Simulation summary

crystal & system & method & remark & result \\
\hline
gas-phase oxygen atom transfer (OAT) reaction of PtCl2(CO) with N2O forming PtOCl2(CO) and N2 & - & PBE0-D3(BJ)//ωB97X-D3(BJ) & the same calculation in ωB97M-V missed its lab check on activation energies; strong spin-orbit coupling is left out & transition-state enthalpy at 298 K (relative to the separated reactants, triplet path, step 1 of 2) 186.2 kJ/mol \\
H-passivated 4H-SiC(000-1) surface with bilayer steps & reaction SiHCl(g) + H* → SiH2Cl* (insertion in a surface bond) at a surface Si atom at a step's edge, 2.62 nm² surface cell & RPBE//r2SCAN+rVV10 & not checked against measurements & activation barrier (from the adsorbed state) 0.52 eV; transition-state energy (relative to the separated reactants) 0.23 eV; reverse barrier 1.61 eV \\